At the DFT-PBEsol level, IrNiSi$_2$ in P4mm, No. 99 (remark: without LO-TO splitting) shows an ω$_{max}$(Γ) of 410 cm⁻¹.
At the rSCAN level, Cu3Au-type LiAu$_3$ (at the lattice parameters of NiAu$_3$) shows a calculated bandgap of 0.0 eV.
At the PET-OMat-S (machine-learned potential) level, Co$_5$Ni$_2$SiGe$_3$ in P-6m2, No. 187 (6 GPa) shows an atomic volume of 12 A^3/atom.
According to DFT-PBEsol, Ga6AlAs7 in R3m (-1.5% uniaxial strain along [1-100]) has an a of 3.966 Å, a length of lattice vector c of 68.80 Å, a mass per unit volume of 5.103 g/cc, an average distance from each atom to its closest neighbor of 2.438 Å, a shortest Al–neighbor distance in the first coordination shell of 2.439 Å and a longest center-to-vertex distance in the Al coordination polyhedron of 2.460 Å.